Computed values

Task: estimate the r2SCAN result for Ba2SrFe2SnO9 [#164].
Answer: elastic constant C13 86.28 GPa, elastic constant C33 310.1 GPa, elastic constant C44 85.58 GPa, largest spin moment on one atom 3.396 μB, Poisson's ratio (Hill average) 0.253 and longitudinal speed of sound in a polycrystal 6.648 km/s

Q: What does rVV10 give for TeAsCl [P63mc]?
A: The elastic constant C13 is 20.69 GPa, the elastic constant C33 is 43.41 GPa, the elastic constant C44 is 16.03 GPa and the Poisson's ratio (Hill average) is 0.270.

Task: estimate the PBEsol result for HfVAu4 [P4/mmm].
Answer: elastic constant C13 130.1 GPa, elastic constant C33 303.2 GPa, elastic constant C44 78.16 GPa, largest spin moment on one atom 1.754 μB and Poisson's ratio (Hill average) 0.374

Task: estimate the PBEsol result for MgCd4Se5 [I-4].
Answer: elastic constant C13 45.11 GPa, elastic constant C33 62.48 GPa, elastic constant C44 22.18 GPa, Poisson's ratio (Hill average) 0.364, longitudinal speed of sound in a polycrystal 3.698 km/s and transverse speed of sound in a polycrystal 1.710 km/s

Task: estimate the PBEsol result for the yttrium scandium nitride YSc2N [#166].
Answer: elastic constant C13 27.63 GPa, elastic constant C33 135.9 GPa, elastic constant C44 20.78 GPa, Poisson's ratio (Hill average) 0.286, longitudinal speed of sound in a polycrystal 5.439 km/s and transverse speed of sound in a polycrystal 2.978 km/s

Q: What does PBEsol give for Y2ZnIn intermetallic [#123]?
A: The elastic constant C13 is 55.42 GPa, the elastic constant C33 is 91.43 GPa, the elastic constant C44 is 56.29 GPa, the Poisson's ratio (Hill average) is 0.270, the longitudinal speed of sound in a polycrystal is 4.280 km/s and the transverse speed of sound in a polycrystal is 2.403 km/s.

Task: estimate the HSE06 result for Nb2Mn3Ge [R-3m] (remark: doubtful: the cell isn't fully relaxed).
Answer: elastic constant C13 85.88 GPa, elastic constant C33 246.1 GPa, elastic constant C44 85.94 GPa, largest spin moment on one atom 4.052 μB and Poisson's ratio (Hill average) 0.245

Task: estimate the PBEsol result for MnFe2Ni2 [R-3m].
Answer: elastic constant C13 104.8 GPa, elastic constant C33 420.7 GPa, elastic constant C44 56.91 GPa, largest spin moment on one atom 2.338 μB, Poisson's ratio (Hill average) 0.355 and longitudinal speed of sound in a polycrystal 5.679 km/s

Q: What does r2SCAN give for the iron aluminum gallium silicide Fe6AlGaSi4 [#191]?
A: The elastic constant C13 is 54.78 GPa, the elastic constant C33 is 311.2 GPa, the elastic constant C44 is 76.77 GPa, the highest zone-centre vibration of the computed cell is 455.1 cm⁻¹, the largest spin moment on one atom is 1.899 μB and the orbital moment of the most magnetic element is 0.047 μB.

Q: What does PBEsol give for KNaPH [P3m1]?
A: The elastic constant C13 is 4.08 GPa, the elastic constant C33 is 29.31 GPa, the elastic constant C44 is 4.81 GPa, the Poisson's ratio (Hill average) is 0.281, the longitudinal speed of sound in a polycrystal is 4.225 km/s and the transverse speed of sound in a polycrystal is 2.331 km/s.

Q: What does PBEsol give for FeCo4Al5 intermetallic [#123]?
A: The elastic constant C13 is 125.0 GPa, the elastic constant C33 is 330.7 GPa, the elastic constant C44 is 151.9 GPa, the largest spin moment on one atom is 0.349 μB, the Poisson's ratio (Hill average) is 0.232 and the longitudinal speed of sound in a polycrystal is 7.597 km/s.

Q: What does PBEsol give for the zirconium lead oxide ZrPbO4 [#109]?
A: The elastic constant C13 is 140.5 GPa, the elastic constant C33 is 321.6 GPa, the elastic constant C44 is 66.74 GPa, the Poisson's ratio (Hill average) is 0.327, the longitudinal speed of sound in a polycrystal is 5.904 km/s and the transverse speed of sound in a polycrystal is 2.994 km/s.